Calculated properties

When monoclinic lithium indium yttrium selenide Li<sub>2</sub>InYSe<sub>4</sub> (space group P2/m) is calculated with r2SCAN meta-GGA, the mean distance between the indium site and the 6 closest atoms is 2.790 Å.